{"compound": "amorphous indium-gallium oxide (1:5 In:Ga)", "system": "Ga atom (bonded to 4 O; 2.91 Å from the defect) at an O vacancy holding one H (charge +1; as H on metal; the missing O was bonded to 1 In and 3 Ga; nearest metals Ga at 2.0 Å, In at 2.3 Å, Ga at 2.4 Å, Ga at 2.9 Å and In at 3.6 Å)", "method": "r2SCAN", "remark": "not checked against measurements; a learned potential made the glass; without the cell's charged background, about 0.2 eV higher per unit of positive charge; with the core hole its sign may differ", "ΔEB(Ga 1s, initial state) with respect to the pristine-film Ga average [eV]": 0.50, "Ga 1s binding energy shift in the initial-state approximation, relative to the same atom without the defect [eV]": 0.00}
{"compound": "Mo", "space_group": "No. 229", "system": "suspended (111)-oriented film, 0.73 nm in thickness,, 8 atomic layers, with 5.8 H atoms/nm² adsorbed in an ordered layer on the top face, 300 K, current along [10-1], by projection on atomic spheres", "method": "r2SCAN", "relative contribution of adsorbed hydrogen to the ballistic conductance [%]": 0.2, "layer-resolved ballistic conductance fraction (layer 1 from the top) [%]": 14.2, "layer-resolved ballistic conductance fraction (layer 2 from the top) [%]": 7.8, "layer-resolved ballistic conductance fraction (layer 3 from the top) [%]": 14.1, "layer-resolved ballistic conductance fraction (layer 4 from the top) [%]": 5.8, "layer-resolved ballistic conductance fraction (layer 5 from the top) [%]": 10.2}
{"compound": "an isolated pair of neutral Y and Ag atoms", "system": "lowest electronic state found, the interaction energy over the bare nuclei's repulsion", "method": "scalar-relativistic r2SCAN", "remark": "not checked against measurements", "screening function Φ(R = 0.3 Å)": 0.123, "screening function Φ(R = 0.35 Å)": 0.0983, "screening function Φ(R = 0.4 Å)": 0.0790, "screening function Φ(R = 0.45 Å)": 0.0626, "screening function Φ(R = 0.5 Å)": 0.0505, "screening function Φ(R = 0.6 Å)": 0.0345}
{"compound": "bare TiN (100) substrate", "system": "C atom (bonded to H and 2 O) of intact adsorbed HCOOH, coverage 0.86 per nm²", "method": "RPBE ΔSCF on r2SCAN+rVV10 geometries", "remark": "not checked against measurements; at best metastable, as a reacted form is lower", "C 1s XPS chemical shift with respect to C bound to H and 2 O in gas-phase HCOOH, aligned to the vacuum level by adding the adsorbate-free surface's work function [eV]": -5.48}
{"compound": "AlHCl2 on the Al/Ir-terminated (110) surface of IrAl", "method": "RPBE//rev-vdW-DF2", "remark": "the same calculation in rev-vdW-DF2 missed its lab check on binding energies; a bond is so stretched that an adsorbate may be little more than its pieces", "harmonic free energy of adsorption at 10 Pa and 200 °C [eV]": -1.03, "harmonic free energy of adsorption at 10 Pa and 300 °C [eV]": -0.78, "harmonic free energy of adsorption at 10 Pa and 400 °C [eV]": -0.53}
{"compound": "clean Si(001)-(2×1) with one Sb atom in the nearest equivalent top-layer site not bonded to the reaction site", "system": "reaction SiH2Cl2(g) → SiHCl2* + H* (dissociative adsorption) at the two atoms of one dimer (bare Si and bare Si), 2.36 nm² cell", "method": "transition-state theory on rev-vdW-DF2//r2SCAN+rVV10", "remark": "r2SCAN+rVV10 missed its lab check on barriers", "log10(rate/s⁻¹) per free site from the gas at 1 Torr, 400 °C": 1.8, "log10(rate/s⁻¹) per free site from the gas at 1 Torr, 600 °C": 1.7, "log10(rate/s⁻¹) per free site from the gas at 1 Torr, 800 °C": 1.7, "log10(rate/s⁻¹) per free site from the gas at 1 Torr, 1000 °C": 1.7, "common logarithm of the rate constant in s⁻¹ for the adsorbed reactant to cross the barrier at 400 °C": 10.2, "common logarithm of the rate constant in s⁻¹ for the adsorbed reactant to cross the barrier at 600 °C": 10.6}
{"compound": "amorphous gallium-zinc oxide (1:5 Ga:Zn)", "system": "Zn atom (with a share of the trapped electrons; neighbours O at 2.00, 2.00 and 2.18 Å; nearest metal Zn at 2.41 Å; 2.6 Å from the defect) at interstitial H (charge -1; as a hydroxyl; nearest metals Zn at 2.5 Å, Zn at 2.5 Å, Zn at 2.6 Å, Zn at 2.6 Å and Zn at 3.1 Å)", "method": "r2SCAN", "remark": "a learned potential made the glass; metals trap two of the electrons, and in HSE06 such forms are almost never as stable as charge +1; includes a lasting rearrangement of the glass", "increase in s-electron count within the atomic sphere relative to the same atom without the defect": 0.08}
{"compound": "W(CO)5⁺ + N2 + 2e⁻ channel in electron ionization of gas-phase W(CO)5(N2)", "method": "PBE0-D3(BJ)//ωB97X-D3(BJ)", "remark": "not checked against measurements", "thermodynamic threshold energy at 0 K [eV]": 9.42}
{"compound": "a-SiO2 (1 OH per 6 Si, Si36O75H6 supercell)", "system": "reaction Si-O + HCl → Si-Cl + H-O of one molecule with one Si-O bond, at one 1.59 Å bond picked as typical, with the attacked Si bonded to 4 O, and the leaving O to 2 Si at an angle of 172° to the bond, with the molecule beside it, before it reacts", "method": "r2SCAN+rVV10", "remark": "the glass is a bond-switching model", "q_Bader(attacked Si) [e]": 3.27, "Bader charge on the leaving O atom [e]": -1.65, "Bader charge on the Cl atom of the molecule [e]": -0.36, "AIM charge on the hydrogen atom being transferred [e]": 0.35}
{"compound": "a-InGaZnO (In:Ga:Zn = 4:2:3)", "system": "In atom (bonded to 6 O; to 5 O without the defect; 2.75 Å from the defect) at interstitial H (charge -1; as a hydroxyl; nearest metals Zn at 2.5 Å, In at 2.7 Å, In at 2.7 Å, In at 2.9 Å and Ga at 3.1 Å)", "method": "r2SCAN", "remark": "such values missed their lab check, which had only other elements; a learned potential made the glass; it may ionize in a larger cell; metals trap two of the electrons, and in HSE06 such forms are almost never as stable as charge +1", "¹¹⁵In quadrupolar coupling constant C_Q [MHz]": 195, "EFG tensor asymmetry": 0.51}
{"compound": "diamond cubic Si", "space_group": "Fd-3m", "system": "Sn on Si's site next to interstitial C, charge +1, spin 1/2, about Cs symmetry, nucleus: Si with 4 Si at 2.33 to 2.36 Å, 3.39 Å from the atom with the most spin, mean of 2 alike", "method": "r2SCAN on HSE06 geometries", "remark": "sensitive to the k-mesh", "site spin magnetisation (Voronoi-cell integration) [electrons]": 0.039}
{"compound": "gaseous WCl3Br⁻", "system": "quartet, anion of: bromotrichlorotungsten", "method": "r2SCAN-D4//ωB97X-D3(BJ)", "remark": "the doublet is spin-contaminated, so the true gap may differ much", "Eel(doublet) − Eel(quartet) [eV]": 0.26}